crystal & symmetry & case & method & remark & result \\
\hline
Cs2RuCl5Br & I4mm & - & WC & - & density of states within about 0.4 eV of the Fermi level 0.456 states/eV per atom; spin polarisation near the Fermi level -90.88 %; largest spin moment on one atom 1.399 μB \\
Al3Co3Si & R-3m & Si(i)[0], 28 atoms/cell & r2SCAN+rVV10 & - & density of states within about 0.4 eV of the Fermi level 0.373 states/eV per atom; spin polarisation near the Fermi level 6.86 %; largest spin moment on one atom 0.681 μB \\
Mg2TaN3 & C2/m & Zr substituting for Ta, 1 in 6 & r2SCAN+D3(BJ)-ATM & - & calculated widest gap near the Fermi level 1.685 eV; calculated gap between filled and empty levels 0.000 eV \\
Al2Co3Mo3 (10-10) & R32 & 6.0 Å thick film & HSE06 & doubtful: it includes the strain energy of another functional's geometry & surface energy 2.45 J/m2 \\